Simulation summary

DFT-PBEsol predicts that orthorhombic BiSbO3 in Pna21, No. 33 (+3% uniaxial strain along [100]) has a volume of 17 Å³ per atom.
PET-OMat-S (machine-learned potential) gives tetragonal LaCo2BSi in I4mm, No. 107 a volume of 15 Å³ per atom.
WC gives tetragonal Zr4TiGa in P4/mmm, No. 123 a density of states within about 0.2 eV of the Fermi level of 1.173 states/eV per atom.
MACE-MPA-0+D3(BJ) (machine-learned potential) predicts that TaNbO2I4 in Cm has a formation energy of -1.6 eV per atom.
MACE-MPA-0 (machine-learned potential) gives monoclinic CdHgSeTe in Pm, No. 6 (+0.8% uniaxial strain along [001]) (remark: without LO-TO splitting) a highest zone-center phonon frequency of 159 cm⁻¹.
r²SCANh gives monoclinic Hg3S2Se in C2/c, No. 15 (on the lattice of Pb3S2Se) a calculated smallest direct gap of 0.916 eV.
DFT (r2SCAN) gives Ag3In2Ge in P6/mmm a lowest optical phonon at the zone centre (negative if imaginary) of -39.57 cm⁻¹.
DFT-PBEsol predicts that monoclinic potassium dititanate (K2Ti2O5) in C2/m, No. 12 has a volume of 15 Å³ per atom.